Calculated properties

We ran r2SCAN+rVV10//rev-vdW-DF2 on the step in which adsorbed CH₂CHCH₂O and adsorbed O react to give adsorbed CH₂CHCHO and adsorbed OH on Ru(0001) (remark: not checked against measurements) and found that its reaction energy (each species adsorbed separately) is 0.33 eV.
We ran B2GP-PLYP-D3(BJ)//ωB97X-D3(BJ) on the gas-phase electron-impact dissociative ionization NbH₅ + e⁻ → H⁺ + NbH₄ + 2e⁻ (remark: not checked against measurements) and found that its thermochemical threshold energy at 0 K is 15.87 eV.
When the reaction SiICH3* → CH3* + SiI* on Si-terminated hexagonal MoSi2(10-11) is calculated with harmonic transition-state theory on RPBE//rev-vdW-DF2, the log10 of the forward rate constant in s⁻¹ (200 °C) is 0.4, the log10 of the forward rate constant in s⁻¹ (300 °C) is 2.5, the log10 of the forward rate constant in s⁻¹ (400 °C) is 4.0 and the log10 of the backward rate constant in s⁻¹ (300 °C, per site at unit coverages) is -0.3.
When the gas-phase dissociative electron attachment e⁻ + SbH2(tBu) → SbH2⁻ + tBu is calculated with CCSD(T)//ωB97X-D3(BJ) (remark: not checked against measurements), the thermochemical threshold energy at 0 K is 0.76 eV.
We ran HSE06 on r2SCAN+rVV10 geometries on the 180° domain boundary on (314̄0) in wurtzite CdSe (an IDB* with a kink every 3½ cells, whose step moves those kinks) (remark: not checked against measurements; small changes of the gap are unreliable) and found that its theoretical band gap (of a single domain, on the supercell's k-mesh) is 1.53 eV, its theoretical band gap (with the walls, on the supercell's k-mesh) is 1.56 eV, its valence band edge relative to a single domain's is 0.00 eV and its conduction band edge relative to a single domain's is 0.03 eV.
We ran r2SCAN+rVV10 on initially bare Cu(100), after adsorbing 11.8 H per nm² (1.01 nm² cell) (remark: this method missed its lab check on level shifts) and found that its work function is 4.79 eV and its change in work function from the unmodified surface is 0.19 eV.
We ran DFT-r2SCAN on Bi impurity at the coincidence interface of (111)-oriented Cu and (0001)-oriented Ru (one solute atom per 0.72 nm², matched at 13:12 surface cells, rotated by 16.1°, Ru strained by -2.7% and -2.7%) (remark: this method missed its lab check; an idealized interface, with no sites tried inside the Ru; the conductor would break within itself first) and found that its Rice-Wang change in the work of separation per solute atom (negative if embrittling) (solute on the Ru fracture surface) is -2.98 eV and its change in the work of separation per area (solute on the Ru fracture surface) is -0.66 J/m².
When gaseous Hf(C12H20N)(C7H7) (C12H20N has SMILES CC(C)(C)c1ccc(C(C)(C)C)[n-]1, C7H7 has SMILES C1=CC=C[CH-]C=C1) (from the crystal with space group P21/c, 4 formula units per primitive cell, hypothetical packing copied from the Zr analogue) is calculated with rev-vdW-DF2, the dipole moment is 2.44 D, the mean Hf-N bond length is 2.342 Å and the mean Hf-C bond length is 2.369 Å.
When the gas-phase dissociative electron attachment e⁻ + SbHF → SbF⁻ + H is calculated with B2GP-PLYP-D3(BJ)//ωB97X-D3(BJ) (remark: not checked against measurements), the thermochemical threshold energy at 0 K is 1.25 eV.
When a C atom (bonded to 2 H, N and C; one of 4 alike) of gaseous tetrakis(ethylmethylamido)hafnium (Hf(NEtMe)4) (isolated molecule) is calculated with r2SCAN ΔSCF on r2SCAN+rVV10 geometries (remark: its lab check passed, but lacked some of these elements), the core-level C 1s binding energy (from the vacuum level, calibrated to one measured line) is 290.82 eV, the core-level C 1s binding-energy shift (relative to C bonded to 4 H in gaseous CH4) is -0.02 eV, the initial-state part of the C 1s shift (relative to C bonded to 4 H in gaseous CH4) is 1.08 eV and the final-state (screening) part of the C 1s shift (relative to C bonded to 4 H in gaseous CH4) is -1.10 eV.
We ran PBE0-D3(BJ)//ωB97X-D3(BJ) on the dissociative attachment process e + MoCl₂Br₂ → Br⁻ + MoCl₂Br in the gas phase (remark: not checked against measurements) and found that its thermochemical threshold energy at 0 K is -0.40 eV.
When a defect pair of a substitutional bismuth impurity and an interstitial chlorine atom in diamond cubic Si (charge 0, C1 but nearly Cs symmetry, local vibrational mode: the only one, mostly of atoms other than the defect's Cl) is calculated with DFT-r2SCAN (remark: may depend on the cell's size and k-points), the isotope shift of the harmonic wavenumber (³⁷Cl in place of ³⁵Cl at the defect's Cl) is -1.2 cm-1.